{"compound": "GaAl2PAs2", "space_group": "Imm2, No. 44", "system": "-3% biaxial strain in the (100) plane", "method": "DFT-r2SCAN", "volume [Å³/atom]": 21.1}
{"compound": "W2Mo2Ni", "space_group": "P1, No. 1", "system": "+0.75% biaxial strain in the (001) plane", "method": "DFT-r2SCAN", "longest distance from W to its first shell of neighbours [Å]": 3.228, "strain normal to the (001) plane [%]": -0.970}
{"compound": "TiPdPb", "space_group": "F-43m", "method": "EAM (force field)", "remark": "without LO-TO splitting", "highest zone-center phonon frequency [cm-1]": 163}
{"compound": "Mo2WPd3AlGe2", "space_group": "Pm, No. 6", "system": "on the lattice of Mo2WCo3AlGe2", "method": "r2SCAN+rVV10", "calculated band gap [eV]": 0.00}
{"compound": "Co3AgSn3", "space_group": "Cm, No. 8", "method": "PET-OMat-S (machine-learned potential)", "remark": "without LO-TO splitting", "highest zone-center phonon frequency [cm-1]": 248}
{"compound": "Ti5Ru3", "space_group": "P4/mmm", "system": "+0.8% biaxial strain in the (100) plane", "method": "SCAN", "density of states within about 0.2 eV of the Fermi level [states/eV per atom]": 0.737}
{"compound": "C6H4BCl3N2Se", "space_group": "C2/m", "system": "at 4.5 GPa", "method": "r2SCAN+rVV10", "calculated band gap [eV]": 1.31}
{"compound": "SrSiV2O8", "space_group": "P-3m1", "method": "HSE06+BSE", "binding energy of the lowest direct exciton [eV]": 1.699, "energy of the lowest bright exciton [eV]": 3.243, "refractive index at 589 nm with excitons": 2.002}
{"compound": "La4Pt2Pd2As3P", "space_group": "Pmm2, No. 25", "method": "DFT-PBEsol", "calculated band gap [eV]": 0.00}
{"compound": "ZrTeSe4", "space_group": "C2/m, No. 12", "system": "+1.5% biaxial strain in the (100) plane", "method": "evGW0@r2SCAN", "calculated smallest direct gap [eV]": 1.029}
{"compound": "InAl3N3Sb", "space_group": "Cm", "method": "MS-PBEl", "calculated band gap [eV]": 0.00}
{"compound": "CePtSi", "space_group": "P63/mmc", "method": "DFT-r2SCAN", "elastic constant C44 [GPa]": 41.32, "Poisson's ratio (Hill average)": 0.347, "longitudinal speed of sound in a polycrystal [km/s]": 4.258, "transverse speed of sound in a polycrystal [km/s]": 2.060, "elastic Debye temperature [K]": 251.8}
{"compound": "YHgPb", "space_group": "P6_3mc, No. 186", "method": "DFT-PBEsol", "volume [Å³/atom]": 25.5}
{"compound": "Mg2In4AlZnSn4", "space_group": "I222", "method": "DFT-PBEsol", "volume [Å³/atom]": 24.3}
{"compound": "CsCl-type CdO", "system": "at 12 GPa", "method": "DFT-r2SCAN", "lattice constant a [Å]": 2.836, "density [g/cm³]": 9.347, "mean distance to the nearest neighbour [Å]": 2.456, "shortest distance from Cd to its first shell of neighbours [Å]": 2.456, "longest distance from Cd to its first shell of neighbours [Å]": 2.456, "change in volume [%]": -6.444, "lab value": "CdO (cubic, Fm-3m) at ambient pressure: density = 8.15 g/cm³ (298 K)"}
{"compound": "Fe5Zn", "space_group": "Cmmm, No. 65", "method": "HISS", "remark": "doubtful: it relaxed to a cell whose proportions differ from the given one's by over 8%", "density of states within about 0.2 eV of the Fermi level [states/eV per atom]": 0.303, "spin polarisation near the Fermi level [%]": -25.97, "largest spin moment on one atom [μB]": 3.247}
{"compound": "Sr3Zn", "space_group": "P4/mmm, No. 123", "system": "+2% biaxial strain in the (001) plane", "method": "DFT (LDA)", "density of states within about 0.2 eV of the Fermi level [states/eV per atom]": 0.739, "mean Fermi velocity [10⁵ m/s]": 4.052, "energy relative to the unstrained cell [meV/atom]": 3.383, "mean in-plane stress, positive in tension [GPa]": 0.786}
{"compound": "Sc3S4", "space_group": "Cmmm", "method": "DFT-PBEsol", "remark": "without LO-TO splitting", "highest zone-center phonon frequency [cm-1]": 347}
{"compound": "LiSbF6", "space_group": "Fm-3m, No. 225", "method": "HSEsol", "calculated band gap [eV]": 7.38}
{"compound": "Au8In2SnPbSb4", "space_group": "Cmmm, No. 65", "method": "AM05", "remark": "doubtful: it includes the strain energy of another functional's geometry", "formation energy [eV/atom]": -0.07}
{"compound": "Cd5MgSTe5", "space_group": "Pmm2, No. 25", "method": "M05", "calculated smallest direct gap [eV]": 2.646, "median energy of the optical transitions [eV]": 6.355}
{"compound": "Ga7P4As3", "space_group": "R3m", "method": "DFT-HSE06", "calculated band gap [eV]": 1.84}
{"compound": "Ba2IrAu", "space_group": "R3m, No. 160", "system": "+2.4% biaxial strain in the (0001) plane", "method": "mTASK", "mean Fermi velocity [10⁵ m/s]": 2.276}
{"compound": "Rb2CdGeSe4", "space_group": "I-4, No. 82", "system": "+4.5% shear strain between [100] and [001]", "method": "PET-OMAD-S (machine-learned potential)", "energy relative to the unstrained cell [meV/atom]": 1.417, "shear stress [GPa]": 0.319}